Calculated properties

r2SCAN+rVV10 gives the reaction Bi(CH3)3(g) → Bi(CH3)2* + CH3* (dissociative adsorption) at the two atoms of one dimer (bare As and bare As) on GaAs (001) (clean, c(4x4) beta reconstruction) (central member of a block of dimers, supercell area 1.28 nm²) a length of the new Bi-As bond in the product of 2.76 Å and a length of the new C-As bond in the product of 1.97 Å.